Computed values

We ran r2SCAN+U+rVV10 on Cs2CuSbCl6 [Fm-3m] and found that its magnetic moment per atom is 0.00 μB/atom.
We ran r2SCAN, for one domain at 0 K on Ba2NbSbO6 [R3] and found that its magnitude of d33 along [001] is 64.0 pC/N.